Compound; Symmetry; Functional; Result
Y4Pd3Au; Pmm2; r²SCAN; "electrons per atom (filled shells, Y 4d) 1.9; band centre from the Fermi level (filled shells, Y 4d) -2.19 eV; electrons per atom (filled shells, Pd 4d) 9.3; band centre from the Fermi level (filled shells, Pd 4d) -3.35 eV; electrons per atom (filled shells, Au 5d) 9.5; band centre from the Fermi level (filled shells, Au 5d) -5.37 eV"
La3Mg2Co2; C2/m; r²SCAN; "electrons per atom (filled shells, La 5d) 2.5; band centre from the Fermi level (filled shells, La 5d) -1.47 eV; electrons per atom (filled shells, La 4f) 0.1; band centre from the Fermi level (filled shells, La 4f) -1.16 eV; electrons per atom (filled shells, Co 3d) 7.8; band centre from the Fermi level (filled shells, Co 3d) -2.32 eV"